compound	space group	functional	net magnetisation per magnetic atom with non-collinear spins allowed [μB]
Mn2Os2O7	I4122	r2SCAN+U	0.00
Ba4ScCrRu2O12	P4/mmm	r2SCAN	1.00